Computed values

r²SCAN predicts that a neutral missing Zn atom (8-fold site) in Y-Zn-In compound Y$_4$Zn$_3$In [R$\bar{3}$m] (32-atom host supercell) has an avg. 1NN radial relaxation around the defect (+ outward, − inward) of -0.025 Å and a maximum host-atom displacement Δr$_{max}$ of 0.073 Å.
r²SCAN gives a neutral missing La atom in strontium lanthanum gold germanide SrLaAuGe [F$\bar{4}$3m] (32-atom host supercell) an avg. 1NN radial relaxation around the defect (+ outward, − inward) of 0.221 Å and a maximum host-atom displacement Δr$_{max}$ of 0.322 Å.
HSE06 gives neutral Mg on the Pb site (site 1 of 2) in magnesium lead selenide MgPb$_4$Se$_5$ [C2/m] (30-atom host supercell) an avg. 1NN radial relaxation around the defect (+ outward, − inward) of -0.218 Å and a maximum host-atom displacement Δr$_{max}$ of 0.223 Å.
r²SCAN predicts that a neutral missing Pd atom in calcium palladium aluminum silicide CaPdAlSi$_2$ [I$\bar{4}$m2] (45-atom host supercell) has an avg. 1NN radial relaxation around the defect (+ outward, − inward) of -0.039 Å and a maximum host-atom displacement Δr$_{max}$ of 0.044 Å.
r²SCAN gives a neutral missing Au atom in cobalt gold sulfide Co$_2$AuS$_4$ [I4$_1$/amd] (28-atom host supercell) an avg. 1NN radial relaxation around the defect (+ outward, − inward) of -0.050 Å and a maximum host-atom displacement Δr$_{max}$ of 0.051 Å.
r²SCAN+rVV10 gives a neutral missing F atom in CoS$_2$O$_6$F$_2$ [P$\bar{3}$] (33-atom host supercell) an avg. 1NN radial relaxation around the defect (+ outward, − inward) of -0.038 Å and a maximum host-atom displacement Δr$_{max}$ of 0.083 Å.
r²SCAN predicts that a neutral missing Br atom in ordered FrCl$_{0.25}$Br$_{0.75}$ [Pm$\bar{3}$m] (32-atom host supercell) has an avg. 1NN radial relaxation around the defect (+ outward, − inward) of -0.004 Å and a maximum host-atom displacement Δr$_{max}$ of 0.004 Å.
r²SCAN predicts that neutral Ti on the Ni site in Ti-Co-Ni compound TiCo$_2$Ni [P4/mmm] (32-atom host supercell) (remark: doubtful) has an avg. 1NN radial relaxation around the defect (+ outward, − inward) of 0.066 Å and a maximum host-atom displacement Δr$_{max}$ of 0.111 Å.
r²SCAN predicts that a neutral Ni vacancy in Hf2Pt3Ni3 [P63/mmc] (48-atom cell) has an avg. 1NN radial relaxation around the defect (+ outward, − inward) of 0.011 Å and a maximum host-atom displacement Δr$_{max}$ of 0.111 Å.
r²SCAN gives neutral Ga on the Sb site in In$_2$GaAsSb$_2$ [I$\bar{4}$m2] (30-atom host supercell) an avg. 1NN radial relaxation around the defect (+ outward, − inward) of -0.164 Å and a maximum host-atom displacement Δr$_{max}$ of 0.256 Å.
r²SCAN gives neutral Rh on the Nb site (next to 2 Nb, 2 Rh and 4 Ta) in Ta-Nb-Rh compound Ta$_2$Nb$_5$Rh [I4/mmm] (32-atom host supercell) an avg. 1NN radial relaxation around the defect (+ outward, − inward) of -0.005 Å and a maximum host-atom displacement Δr$_{max}$ of 0.087 Å.
r²SCAN predicts that a neutral Ba vacancy in BaIrGa2 [P63/mmc] (32-atom cell) has an avg. 1NN radial relaxation around the defect (+ outward, − inward) of 0.005 Å and a maximum host-atom displacement Δr$_{max}$ of 0.155 Å.